Calculated properties

Q: What does GGA-PBEsol give for HfZr₄TiN₆ (P3m1)?
A: The density of states N(E) averaged over approximately EF ± 0.4 eV is 0.346 states/eV per atom.

Task: estimate the r2SCAN meta-GGA result for Pd on the Pt site (Pd_Pt) (8-fold site) in Pt₂Te (C2/m) (1-in-24 replacement).
Answer: density of states N(E) averaged over approximately EF ± 0.4 eV 0.428 states/eV per atom

Task: estimate the HSE06 hybrid DFT result for TaMoN (P4/nmm).
Answer: density of states N(E) averaged over approximately EF ± 0.4 eV 0.212 states/eV per atom

Task: estimate the OFR2 result for Cr substituting for Co in Ta2Co (I4/mcm) (1 in 8).
Answer: density of states N(E) averaged over approximately EF ± 0.4 eV 1.016 states/eV per atom

Q: What does GGA-PBEsol give for Ru substituting for Fe in TaVFe4 (F-43m) (1 in 16) (remark: doubtful)?
A: The density of states N(E) averaged over approximately EF ± 0.4 eV is 1.362 states/eV per atom, the degree of spin polarisation around EF is -3.43 %, the cell spin magnetic moment is 10.96 μ_B and the maximum local spin moment is 1.057 μ_B.

Q: What does SG4 give for the neutral N interstitial (Nᵢ) in CsCl-type CaPd (32 atoms per supercell)?
A: The density of states N(E) averaged over approximately EF ± 0.4 eV is 0.383 states/eV per atom.

Q: What does DFT-LDA give for Mg on the Fe site (Mg_Fe) in L12 FePt₃ (Pm-3m) (1-in-8 replacement) (remark: not the ground state)?
A: The density of states N(E) averaged over approximately EF ± 0.4 eV is 1.020 states/eV per atom, the degree of spin polarisation around EF is -32.55 %, the cell spin magnetic moment is 28.94 μ_B and the maximum local spin moment is 3.155 μ_B.

Q: What does GGA-PBEsol give for a neutral Ge vacancy in Sc4GeAsTe2 (P2/m) (32-atom cell)?
A: The density of states N(E) averaged over approximately EF ± 0.4 eV is 0.422 states/eV per atom.

Task: estimate the HISS result for a neutral Mg vacancy in BaMg2AuZn (I4mm) (25-atom cell).
Answer: density of states N(E) averaged over approximately EF ± 0.4 eV 0.545 states/eV per atom

Q: What does HSE06 hybrid DFT give for Ga substituting for Si (5-fold site) in Sr2Pd4ZnSi3 (P-4m2) (6.67% Ga)?
A: The density of states N(E) averaged over approximately EF ± 0.4 eV is 0.359 states/eV per atom.

Q: What does GGA-PBEsol give for Hf substituting for Zr (next to 4 Al, 4 Pd and 4 Zr) in Zr3Pd2Al (P4/mmm) (1 in 12)?
A: The density of states N(E) averaged over approximately EF ± 0.4 eV is 0.868 states/eV per atom.

Task: estimate the GGA-PBEsol result for Au₄In₃Sb (Pmm2).
Answer: density of states N(E) averaged over approximately EF ± 0.4 eV 0.336 states/eV per atom